DFT results

PET-OMat-S (machine-learned potential) run on AgGaS2(100) surface (Pmn21, orthorhombic), t_film = 7.8 Å finished: surface formation energy = 0.14 J/m²
MS0 run on MgCdO2 (Pmmn), (010) surface, 9.0 Å film finished: VBM depth below vacuum = 5.02 eV
DFT (PBEsol) run on CaScSe2 (P4/nmm), (100) surface, 9.9 Å film finished: E_vac − E_F = 2.81 eV
mTASK run on CdI2-type CoBr2, 2D sheet, number of layers: 2 finished: electron affinity (EA) = 4.17 eV
N12-SX run on Cu2CrS4, neutral copper antisite on the sulfur site (CuS) in a sheet, periodic cell with 28 atoms finished: cell spin magnetic moment = 1 Bohr magnetons, largest local spin magnetic moment μ_spin = 0.862 Bohr magnetons
MS1 run on TiVMo6 (P4/mmm, tetragonal) finished: electronic density of states near the Fermi level (within about 0.4 eV) = 0.624 states/eV per atom
DFT (PBEsol) run on VPd5Au2(100) surface (I4/mmm, tetragonal), t_film = 7.9 Å finished: magnetization M = 0.07 μ_B/atom
r2SCAN+D3(BJ) run on VNICl3 (P-1), sheet, 1 layer finished: calculated minimum direct band gap = 1.419 eV
hybrid DFT (HSE06) run on SrCuGe(11-20) surface (P-6m2, hexagonal), t_film = 8.3 Å finished: calculated band gap E_g = 0.00 eV
DFT (r2SCAN) run on Co5CuGa4(101) surface (P4/mmm, tetragonal), t_film = 11.1 Å (remark: doubtful) finished: calculated band gap E_g = 0.00 eV
DFT (PBEsol) run on Sn5HgSe6(010) surface (C2/m, monoclinic), t_film = 6.3 Å finished: surface formation energy = 0.51 J/m²
hybrid DFT (HSE06) run on infinite-layer CaCuO2, phosphorus-for-oxygen substitution (PO), 1-in-16 replacement finished: energy of substitution = 5.63 eV